First-principles data

formula; case; method; remark; high-frequency dielectric constant along a; bb component of the electronic dielectric tensor; ε_∞ along c
Y/P co-substituted anatase TiO2 with 1 Y and 1 P on the Ti sublattice per 16 f.u.; lowest-energy configuration found, zero stress, space group Pm, axes of the ideal anatase cell with a ≤ b; PBEsol on r2SCAN+rVV10 geometries; this method missed its lab check; 6.53; 5.89; 5.54